Computed values

| crystal | space group | case | method | remark | elastic strain energy [meV atom⁻¹] | tangential stress [GPa] |
|---|---|---|---|---|---|---|
| Tl2Ni3Se4 | Fmmm, no. 69 | under +3.6% shear between [010] and [100] | DFT (PBEsol) | doubtful: it relaxed to a cell whose proportions differ from the given one's by over 8% | 1.383 | 0.595 |